N2O11Sr2Ti6 in Cm by r2SCAN meta-GGA => average Bader volume per Sr atom 17.8 Å^3, average Bader volume per Ti atom 7.1 Å^3, average Bader volume per O atom 13.9 Å^3, average Bader volume per N atom 15.1 Å^3
SrCu2SiS4 in I222 by r2SCAN meta-GGA => average Bader volume per Sr atom 18.9 Å^3, average Bader volume per Cu atom 15.1 Å^3, average Bader volume per Si atom 5.6 Å^3, average Bader volume per S atom 26.9 Å^3
Au8Mg2Sb in C2/m by r2SCAN meta-GGA => average Bader volume per Mg atom 5.5 Å^3, average Bader volume per Au atom 21.2 Å^3, average Bader volume per Sb atom 19.8 Å^3
Ce2Cu2LaPd2Si4 in Immm by r2SCAN meta-GGA => average Bader volume per La atom 21.3 Å^3, average Bader volume per Ce atom 20.5 Å^3, average Bader volume per Pd atom 23.1 Å^3, average Bader volume per Cu atom 14.5 Å^3, average Bader volume per Si atom 19.2 Å^3
Ca3Ge4Zn2 in C2/m by r2SCAN meta-GGA => average Bader volume per Ca atom 14.2 Å^3, average Bader volume per Zn atom 17.2 Å^3, average Bader volume per Ge atom 28.3 Å^3
B4BaO12Y3 in R32 by r2SCAN meta-GGA => average Bader volume per Ba atom 23.8 Å^3, average Bader volume per Y atom 12.7 Å^3, average Bader volume per B atom 1.6 Å^3, average Bader volume per O atom 16.5 Å^3
Cu3Mn3O16Te2 in Cm by r²SCAN+U => average Bader volume per Cu atom 8.5 Å^3, average Bader volume per Mn atom 6.8 Å^3, average Bader volume per Te atom 8.9 Å^3, average Bader volume per O atom 12.7 Å^3
Fe2V5 in C2/m by r2SCAN meta-GGA => average Bader volume per V atom 11.7 Å^3, average Bader volume per Fe atom 15.1 Å^3
rubidium hexabromotitanate(IV) in Fm-3m by r²SCAN+rVV10 => average Bader volume per Rb atom 28.0 Å^3, average Bader volume per Ti atom 9.0 Å^3, average Bader volume per Br atom 35.9 Å^3
Ag3RuBr6Cl2 in C2/m by r²SCAN+rVV10 => average Bader volume per Ag atom 18.9 Å^3, average Bader volume per Ru atom 14.0 Å^3, average Bader volume per Br atom 30.6 Å^3, average Bader volume per Cl atom 27.4 Å^3
Ge3O4 in P42/mbc by r2SCAN meta-GGA => average Bader volume per Ge atom 13.9 Å^3, average Bader volume per O atom 12.4 Å^3
AsLa2Pd2Si in P-6m2 by r2SCAN meta-GGA => average Bader volume per La atom 21.8 Å^3, average Bader volume per Pd atom 22.7 Å^3, average Bader volume per Si atom 22.5 Å^3, average Bader volume per As atom 23.9 Å^3